Calculated properties

* RuTaO4 [Cmmm, No. 65]: LDA density of states within about 0.2 eV of the Fermi level 0.632 states/eV per atom
* Hf2CN [P4/mmm], (110) surface, 9.1 Å film: PBEsol surface energy 1.7 J/m2
* Mo4SSe7 [P3m1, No. 156], neutral V_Mo defect (site 2 of 4), 36-atom cell, from the pure elements: rev-vdW-DF2 defect formation energy 5.2 eV
* β-AuSe [C2/m], (010) surface, 5.6 Å film: PBE (remark: doubtful: it includes the strain energy of another functional's geometry) surface energy 0.8 J/m2
* Heusler InCu2La, (110) surface, 4.8 Å film: r²SCAN work function 2.7 eV
* α-quartz silicon dioxide [P3221, No. 154], N_O defect, 5.56% N: PBEsol lattice constant a 4.951 Å, lattice constant c 5.448 Å, mean distance from the doped site to its 2 nearest neighbours 1.708 Å, change in volume per atom 0.740 %
* Zr4HfO10 [I4/m, No. 87], neutral V_O defect (next to 4 Zr), 45-atom cell, from the pure elements: MACE-MPA-0 (machine-learned potential) defect formation energy 3.2 eV
* Al4P3As [Amm2, No. 38]: HSE03 calculated band gap 1.8 eV
* tungsten disulphide [P63/mmc, No. 194], neutral Li_i defect, 24-atom cell, W-rich: MACE-MPA-0+D3(BJ) (machine-learned potential) defect formation energy -1.8 eV
* dizirconium silicide [I4/mcm, No. 140], As_Si defect, 1 in 8: PBE density of states within about 0.4 eV of the Fermi level 0.529 states/eV per atom
* CSi7 [Amm2, No. 38], neutral V_Si defect (site 3 of 5), 32-atom cell: GFN1-xTB (tight binding) density of states within about 0.4 eV of the Fermi level 0.368 states/eV per atom
* TiHf2C3 [P-3m1, No. 164], neutral V_C defect (next to 6 Hf), 24-atom cell, from the pure elements: PBEsol defect formation energy 1.4 eV
* Ta2PdS4Se2 [Cm, No. 8], two-dimensional (2D) nanosheet, 1 layer: PBEsol (remark: doubtful) work function 5.4 eV
* Ta5Sc5Ge6 [Pm, No. 6], neutral V_Ta defect (site 1 of 4), 32-atom cell, from the pure elements: r2SCAN+D3(BJ) (remark: doubtful: it includes the strain energy of another functional's geometry) defect formation energy 2.1 eV
* Sn2S3Te [Ima2, No. 46], In_Sn defect (next to 4 S and 2 Te), 1 in 8: PBE calculated gap between filled and empty levels 0.000 eV
* Ga2Au4Li8AsP [Pm, No. 6]: PBEsol mean distance from As to its 14 nearest neighbours 2.847 Å, mean distance from P to its 14 nearest neighbours 2.812 Å
* WNbS2Se2 [Cm, No. 8], two-dimensional (2D) nanosheet, 1 layer: PET-OMat-S (machine-learned potential) (remark: doubtful: it includes the strain energy of another functional's geometry) energy of formation -0.8 eV/atom
* SrBaF4 [R-3m, No. 166]: revPBE (remark: doubtful) hole mass (harmonic mean over directions) 4.159 m_e
* ThPt2Si2 [P4/nmm], (100) surface, 6.4 Å film: LDA (remark: doubtful) density of states within about 0.2 eV of the Fermi level 0.608 states/eV per atom
* Sr3CrN3 [P63/m], (0001) surface, 7.9 Å film: PBE (remark: doubtful) surface energy 0.6 J/m2
* AlGaInSb3 [Imm2, No. 44]: PBEsol lattice constant a 4.430 Å, lattice constant b 4.437 Å, lattice constant c 18.78 Å, density 5.190 g/cm³, mean distance to the nearest neighbour 2.692 Å, shortest distance between two atoms 2.666 Å
* cubic perovskite potassium magnesium trifluoride, neutral V_Mg defect, 40-atom cell: r²SCAN mean outward shift of the defect site's first shell of neighbours 0.075 Å, largest shift of a host atom 0.087 Å
* TiSc2SiO7 [Cm, No. 8]: LDA density 3.521 g/cm³, mean distance to the nearest neighbour 1.767 Å, lattice constant a 6.353 Å, lattice constant b 8.571 Å, lattice constant c 4.913 Å, β of the conventional cell 101.5 °
* Ba5Si3 [P4/ncc, No. 130], Ga_Si defect (next to 1 Si), 1 in 12: r²SCAN substitution energy 0.3 eV
* TiSiC2 [P63mc], (11-20) surface, 8.0 Å film: HSE06 calculated band gap 1.6 eV
* SnSi [Pmma, No. 51], (100) surface, 6.4 Å film, hydrogen-capped: PBE distance between the film's outermost nuclei other than H 4.461 Å, shortest distance between two atoms other than H 2.368 Å
* Zn3SSe2 [P3m1]: HSE06@PBE calculated smallest direct gap 2.251 eV
* BiYNa [I4/mmm, No. 139]: revPBE density of states within about 0.4 eV of the Fermi level 0.471 states/eV per atom
* MgCdZn4O6 [Cm]: PBEsol+U hole mass (harmonic mean over directions) 0.660 m_e
* Ti3ZrN4 [Pm-3m, No. 221], neutral V_Zr defect, 32-atom cell: r²SCAN density of states within about 0.4 eV of the Fermi level 0.400 states/eV per atom
* C54 titanium disilicide [Fddd, No. 70], (100) surface, 6.0 Å film: LDA work function 4.2 eV; vs lab value: TiSi2 (Fddd): work function 3.95 eV
* AgCuAl2 [R3m]: EAM (force field) shear modulus (Hill average) 35.30 GPa, Young's modulus (Hill average) 95.65 GPa, elastic constant C11 166.3 GPa, elastic constant C12 88.57 GPa, elastic constant C13 78.45 GPa, elastic constant C33 165.6 GPa